Simulation summary

CaAuSb (P63/mmc), (11-24) surface by r2SCAN+rVV10 → specific surface energy 0.77 J/m^2
Sn3SbAs (P3m1) by r2SCAN+rVV10 → average volume per atom 27.3 Å³ per atom
Ba2As (I4/mmm), (112) face by r2SCAN+rVV10 → WF 2.35 eV
GdTaB4 (P6/mmm) by r2SCAN → formation energy -0.68 eV per atom
YTl2O (P4/nmm) by r2SCAN → net spin moment 0.00 Bohr magnetons per atom
SrCaAu2As2 (P63/mmc) by r2SCAN → ρ 7.89 g/cm³, ΔE vs. competing phases 12 meV/atom, cohesive energy (E_coh) 3.76 eV per atom, N(E_F) 0.13 per eV per atom
Sc3InSe6 (P2/c) by r2SCAN+rVV10 → calculated minimum direct energy gap 0.88 eV
LiMnMoO4F (Cc) by r2SCAN+U → bulk modulus B_0 62 GPa
alpha-lithium aluminium oxide by r2SCAN → bulk modulus B_0 156 GPa
Cs5GeO3(NH)(NH2) (P1) by r2SCAN → net spin moment 0.00 Bohr magnetons per atom
Sr3ZrO5 (Immm) by r2SCAN → formation energy -3.21 eV per atom
Ba2SrAl2N4 (P2/c) by r2SCAN → net spin moment 0.00 Bohr magnetons per atom